Li$_{3}$MoN$_{3}$ (Cc, #9) was studied in r2SCANh, where its calculated band gap equals 3.3 eV.
Within r²SCAN, HfNbCu2 (P3m1) is found to have a calculated band gap of 0.0 eV.
BaC$_{2}$ (P4$_{2}$/mnm, #136) was studied in HSE, where its calculated band gap equals 2.9 eV.
Within r2SCAN+rVV10, YRhGe (Pnma, #62) is found to have a calculated band gap of 0.0 eV.
K$_{2}$TbNb$_{5}$O$_{15}$ (P4/mbm, #127) was studied in HSE (remark: 4f levels left out), where its calculated band gap equals 3.4 eV.
InGaO (P3m1, #156) was studied in r²SCAN, where its calculated band gap equals 0.0 eV.
Te$_{3}$SeO$_{12}$ (R$\bar{3}$, #148) was studied in HSE, where its calculated band gap equals 2.8 eV.
Within HSE, CdZnTe2 (I-42d) is found to have a calculated band gap of 1.8 eV.